Calculated properties

| Compound | System | Method | Remark | Molecular adsorption energy (negative if bound) [eV] |
|---|---|---|---|---|
| bare Ru(0001) | (ethylcyclopentadienyl)(pyrrolyl)ruthenium adsorbed on a full inhibitor layer of (dimethylamino)trimethylsilane (bound by SiMe3(NMe2) → SiC5H14N* + ½ H2; 1.9 per nm²), 1.57 nm² cell | rev-vdW-DF2//r²SCAN+rVV10 | not checked against measurements | -0.59 |
| clean TiN(100) | tricarbonyl(trimethylenemethane)ruthenium adsorbed on a full inhibitor layer of bis(dimethylamino)dimethylsilane (bound by SiMe2(NMe2)2 → SiC4H12N* + C2H6N*; 1.1 per nm²), less one molecule per cell,, A = 1.78 nm² per cell | rev-vdW-DF2//r²SCAN+rVV10 | not checked against measurements; its electronic state is in doubt; the adsorbed precursor has a lower state, perhaps behind a barrier | -0.72 |
| amorphous Si₃N₄ surface with 4.3 NH₂ nm⁻² and 4.3 NH nm⁻² | bis(cyclopentadienyl)dimethylhafnium adsorbed on a full inhibitor layer of acetic acid (bound by AcOH + NH2* → C2H3O2* + NH3; 4.3 per nm²), A = 1.16 nm² per cell | HSE06-D3(BJ)//r²SCAN+rVV10 | not checked against measurements; one patch of a glass that a learned potential made; the slab has a lower form | -0.90 |
| methylated amorphous SiO2 (a model of SiOCH), with 2.8 Si-CH3 and 1.4 OH per nm² | pentakis(dimethylamido)tantalum adsorbed on a full inhibitor layer of bis(dimethylamino)dimethylsilane (bound by SiMe2(NMe2)2 + H* → SiC4H12N* + C2H7N; 0.7 per nm²), 1.45 nm² cell | r²SCAN+rVV10 | not checked against measurements; one patch of a glass that a learned potential made; the slab may have a lower form | -0.74 |
| bare W(110) surface | dichlorobis(cyclopentadienyl)hafnium adsorbed on a full inhibitor layer of bis(dimethylamino)dimethylsilane (bound by SiMe2(NMe2)2 → SiC4H12N* + C2H6N*; 1.3 per nm²), less one molecule per cell,, A = 1.48 nm² per cell | r²SCAN+rVV10 | not checked against measurements | -2.02 |
| bare a-Al₂O₃ | MoCl5 adsorbed, A = 1.11 nm² per cell | rev-vdW-DF2//r²SCAN+rVV10 | this method missed its lab check on desorption; one patch of a glass that a learned potential made; the adsorbed molecule has a nearly broken bond | -2.51 |
| a-HfO₂ with an OH site density of 6.7 sites/nm² | methoxo(methyl)bis(methylcyclopentadienyl)hafnium adsorbed on a full inhibitor layer of butylphosphonic acid (bound by BuPO3H2 + OH* → PC4H10O3* + H2O; 3.3 per nm²), A = 1.19 nm² per cell | rev-vdW-DF2//r²SCAN+rVV10 | not checked against measurements; one patch of a glass that a learned potential made | -0.81 |
| bare C54-TiSi₂(001) slab | HfCl4 adsorbed on a full inhibitor layer of acetic acid (bound by AcOH → C2H3O2* + H*; 3.2 per nm²), A = 1.57 nm² per cell | optB88-vdW//r²SCAN+rVV10 | not checked against measurements; the slab has a lower form | -1.66 |